First-principles data

With HSE06+D3(BJ), we obtain for ordered HfTe₀.₅Se₀.₅ (Imma, #74) (remark: doubtful: it relaxed to a cell whose proportions differ from the given one's by over 8%) a near-Fermi-level density of states (DOS, window half-width ≈ 0.4 eV) of 0.355 states/eV per atom and a formation energy referenced to the P4/nmm phases of HfTe and HfSe of 40.02 meV per atom.

With PET-OMat-S (machine-learned potential), we obtain for Na₂CuAsS₄ (I-42m, #121) a cell volume per atom of 23.4 Å^3/atom.

With r²SCAN, we obtain for Ga₃AlAsSb₂P (Pm, #6) a heat of formation of -0.36 eV/atom.

With LDA, we obtain for ZnSnSb2 (I-42d) (+3.6% biaxial strain in the (001) plane) an E(ε) − E(0) of 16.92 meV per atom and an average in-plane stress (σ_xx + σ_yy)/2 (tensile > 0) of 2.439 GPa.

Calculations on Sr₂NH (R3m, #160) with PBEsol yield a cell volume per atom of 19.3 Å^3/atom.

Calculations on ZrReS₄ (Cm, #8) with r2SCAN-L (remark: doubtful: it includes the strain energy of another functional's geometry) yield a heat of formation of -1.06 eV/atom.

Calculations on Hf₂ZrS₃Se₃ (P3m1, #156) (2 GPa) with r2SCAN+D3(BJ) (remark: without LO-TO splitting) yield a highest phonon wavenumber at q = 0 (without LO–TO splitting) of 338 cm⁻¹.

With HSE06, we obtain for ordered Mg₀.₆Cd₀.₄Se (I-4m2, #119) a calculated E_g of 2.46 eV.

With r²SCAN, we obtain for ScGaO₃ (C2/m, #12) a heat of formation of -2.68 eV/atom.

Calculations on ZrIr2Cu (P4/mmm) with r2SCAN+rVV10 yield a cell volume per atom of 14.9 Å^3/atom.

Calculations on Hg₃ZnSe₂Te₂ (R3m, #160) with r²SCAN yield a heat of formation of -0.30 eV/atom.

Calculations on TiMnAu₄ (C2/m, #12) with PBEsol yield a minimum optical phonon frequency ω_min at the Γ point (imaginary modes negative) of 65.25 cm⁻¹.